DFT results

With r2SCAN+rVV10, we obtain for Ru(0001) under 1.5% of biaxial compression a d-band centre of top-layer Ru relative to the Fermi level of -1.63 eV.